DFT results

1. Mg3Ir in P63cm: r²SCAN imaginary part of the interband dielectric function at 3 eV 12, imaginary part of the interband dielectric function at 5 eV 4.2
2. CaRhZnGa₂ in I4̄m2, #119: r²SCAN imaginary part of the interband dielectric function at 0.5 eV 113, imaginary part of the interband dielectric function at 0.75 eV 49, imaginary part of the interband dielectric function at 1 eV 28, imaginary part of the interband dielectric function at 1.25 eV 16, imaginary part of the interband dielectric function at 1.5 eV 13, imaginary part of the interband dielectric function at 2 eV 9.9
3. Ca5Ga4 in C2/m: r²SCAN imaginary part of the interband dielectric function at 3 eV 5.9, imaginary part of the interband dielectric function at 5 eV 5.6
4. Pd₆Ag₂Au in Fmmm, #69: r²SCAN imaginary part of the interband dielectric function at 3 eV 9.9, imaginary part of the interband dielectric function at 5 eV 4.9
5. CaAgAu2 in Pmmn: r²SCAN imaginary part of the interband dielectric function at 3 eV 3.0, imaginary part of the interband dielectric function at 5 eV 5.4
6. MgPd₆Sb₂ in C2/m, #12: r²SCAN imaginary part of the interband dielectric function at 0.5 eV 69, imaginary part of the interband dielectric function at 0.75 eV 41, imaginary part of the interband dielectric function at 1 eV 34, imaginary part of the interband dielectric function at 1.25 eV 26, imaginary part of the interband dielectric function at 1.5 eV 17, imaginary part of the interband dielectric function at 2 eV 11
7. LaTiGe₃ in P6₃/mmc, #194: r²SCAN imaginary part of the interband dielectric function at 0.5 eV 42, imaginary part of the interband dielectric function at 0.75 eV 27, imaginary part of the interband dielectric function at 1 eV 32, imaginary part of the interband dielectric function at 1.25 eV 28, imaginary part of the interband dielectric function at 1.5 eV 22, imaginary part of the interband dielectric function at 2 eV 22
8. NiCu7 in Fm-3m: r²SCAN imaginary part of the interband dielectric function at 0.5 eV 166, imaginary part of the interband dielectric function at 0.75 eV 63, imaginary part of the interband dielectric function at 1 eV 33, imaginary part of the interband dielectric function at 1.25 eV 25, imaginary part of the interband dielectric function at 1.5 eV 17, imaginary part of the interband dielectric function at 2 eV 14
9. NiAuSe₂ in P6₃/mmc, #194: r²SCAN imaginary part of the interband dielectric function at 0.5 eV 8.7, imaginary part of the interband dielectric function at 0.75 eV 6.4, imaginary part of the interband dielectric function at 1 eV 18, imaginary part of the interband dielectric function at 1.25 eV 25, imaginary part of the interband dielectric function at 1.5 eV 12, imaginary part of the interband dielectric function at 2 eV 10
10. V₃Fe₄Zn in R3̄m, #166: r²SCAN imaginary part of the interband dielectric function at 0.5 eV 80, imaginary part of the interband dielectric function at 0.75 eV 56, imaginary part of the interband dielectric function at 1 eV 41, imaginary part of the interband dielectric function at 1.25 eV 35, imaginary part of the interband dielectric function at 1.5 eV 26, imaginary part of the interband dielectric function at 2 eV 18
11. Sc₅ZrZn₄ in P4/mmm, #123: r²SCAN imaginary part of the interband dielectric function at 0.5 eV 56, imaginary part of the interband dielectric function at 0.75 eV 20, imaginary part of the interband dielectric function at 1 eV 21, imaginary part of the interband dielectric function at 1.25 eV 17, imaginary part of the interband dielectric function at 1.5 eV 16, imaginary part of the interband dielectric function at 2 eV 16
12. In₂GaF₈ in C2/m, #12: r²SCAN imaginary part of the interband dielectric function at 0.5 eV 1.0, imaginary part of the interband dielectric function at 0.75 eV 11, imaginary part of the interband dielectric function at 1 eV 3.6, imaginary part of the interband dielectric function at 1.25 eV 1.1, imaginary part of the interband dielectric function at 1.5 eV 0.43, imaginary part of the interband dielectric function at 2 eV 0.07
13. Y4In5 in P63/mcm: r²SCAN imaginary part of the interband dielectric function at 0.5 eV 96, imaginary part of the interband dielectric function at 0.75 eV 53, imaginary part of the interband dielectric function at 1 eV 44, imaginary part of the interband dielectric function at 1.25 eV 34, imaginary part of the interband dielectric function at 1.5 eV 26, imaginary part of the interband dielectric function at 2 eV 21
14. Ti6IrN4 in Cmcm: r²SCAN imaginary part of the interband dielectric function at 3 eV 11, imaginary part of the interband dielectric function at 5 eV 8.7
15. Ti₆NbIr₅ in Immm, #71: r²SCAN imaginary part of the interband dielectric function at 0.5 eV 48, imaginary part of the interband dielectric function at 0.75 eV 42, imaginary part of the interband dielectric function at 1 eV 41, imaginary part of the interband dielectric function at 1.25 eV 42, imaginary part of the interband dielectric function at 1.5 eV 39, imaginary part of the interband dielectric function at 2 eV 36
16. FeNiPd₆ in P4/mmm, #123: r²SCAN imaginary part of the interband dielectric function at 0.5 eV 59, imaginary part of the interband dielectric function at 0.75 eV 62, imaginary part of the interband dielectric function at 1 eV 49, imaginary part of the interband dielectric function at 1.25 eV 42, imaginary part of the interband dielectric function at 1.5 eV 37, imaginary part of the interband dielectric function at 2 eV 21